Calculated properties

collision-limit rate theory on r²SCAN-D4//ωB97X-D3(BJ) predicts that the gas-phase protolysis Ni(tmeda)Cl2 + N2H4 → Ni(NH2NH)(tmeda)Cl + HCl (tmeda: tetramethylethylenediamine) (remark: the same calculation in ωB97M-V missed its lab check on rates; no saddle was found, and the real rate may be far lower; a ground state's spin is unsure) has a log10 of an upper limit on the rate constant (cm³ molecule⁻¹ s⁻¹) at 100 °C in the high-pressure limit of -28.3, a log10 of an upper limit on the rate constant (cm³ molecule⁻¹ s⁻¹) at 200 °C in the high-pressure limit of -24.4, a log10 of an upper limit on the rate constant (cm³ molecule⁻¹ s⁻¹) at 300 °C in the high-pressure limit of -21.9 and a log10 of an upper limit on the rate constant (cm³ molecule⁻¹ s⁻¹) at 400 °C in the high-pressure limit of -20.1.

collision theory for hard spheres 5 Å across predicts that the gas-phase ligand exchange Ta(CH3O)5 + AlH3 → TaH(CH3O)4 + AlH2(CH3O) (remark: not checked against measurements; no saddle was found, and the real rate may be far lower; the pair may be trapped as a complex) has a log10 of an upper limit on the rate constant (cm³ molecule⁻¹ s⁻¹) at 100 °C in the high-pressure limit of -9.4, a log10 of an upper limit on the rate constant (cm³ molecule⁻¹ s⁻¹) at 200 °C in the high-pressure limit of -9.3, a log10 of an upper limit on the rate constant (cm³ molecule⁻¹ s⁻¹) at 300 °C in the high-pressure limit of -9.3 and a log10 of an upper limit on the rate constant (cm³ molecule⁻¹ s⁻¹) at 400 °C in the high-pressure limit of -9.3.

collision theory for hard spheres 5 Å across gives the gas-phase insertion MoOF4 + SiF2 → MoO(SiF3)F3 (remark: not checked against measurements; no saddle was found, and the real rate may be far lower; may be far slower at low pressure; a second search found a slower path, over a saddle) a log10 of an upper limit on the rate constant (cm³ molecule⁻¹ s⁻¹) at 100 °C in the high-pressure limit of -9.5, a log10 of an upper limit on the rate constant (cm³ molecule⁻¹ s⁻¹) at 200 °C in the high-pressure limit of -9.4, a log10 of an upper limit on the rate constant (cm³ molecule⁻¹ s⁻¹) at 300 °C in the high-pressure limit of -9.4 and a log10 of an upper limit on the rate constant (cm³ molecule⁻¹ s⁻¹) at 400 °C in the high-pressure limit of -9.4.

collision-limit rate theory on PW6B95-D3(BJ)//ωB97X-D3(BJ) gives the gas-phase ligand exchange SiH3N(CH3)2 + AlI3 → SiH3I + Al(N(CH3)2)I2 (remark: not checked against measurements; no saddle was found, and the real rate may be far lower; the pair may be trapped as a complex) a log10 of an upper limit on the rate constant (cm³ molecule⁻¹ s⁻¹) at 100 °C in the high-pressure limit of -12.1, a log10 of an upper limit on the rate constant (cm³ molecule⁻¹ s⁻¹) at 200 °C in the high-pressure limit of -11.6, a log10 of an upper limit on the rate constant (cm³ molecule⁻¹ s⁻¹) at 300 °C in the high-pressure limit of -11.3 and a log10 of an upper limit on the rate constant (cm³ molecule⁻¹ s⁻¹) at 400 °C in the high-pressure limit of -11.1.